First-principles data

Crystal & Space group & Functional & Remark & Electron effective mass [m_e] \\
\hline
I3 K2 Na1 & P3̄m1 & vdW-DF2 & - & 0.31 \\
MgGeSbAsO8 & Cm & r²SCAN & - & 0.36 \\
SrTiP2O8 & P-3 & GGA-PBEsol & doubtful & 2.22 \\
Ir1 Li1 Te2 & P3̄m1 & HSE & - & 0.48 \\
Br1 Cl2 Rb1 & P6₃/mmc & r²SCAN & - & 1.44 \\
ordered Ba₀.₅Ca₀.₅HfO₃ & Imm2 & GGA-PBEsol & - & 0.80 \\
Ca2MoSeO8 & I-4 & GGA-PBEsol & doubtful & 5.54 \\
Ga2TaNbO8 & P2 & HSE & - & 1.01 \\
CaBi2ZrO6 & R-3 & GGA-PBEsol & - & 0.59 \\
Al2 Ge1 S1 & I4̄2d & GGA-PBEsol & - & 0.31 \\
Li2 Se3 Ti1 & Imm2 & mTASK & doubtful & 2.10 \\
Al1 F6 Na1 Sn1 & P1 & GGA-PBEsol & doubtful & 0.79 \\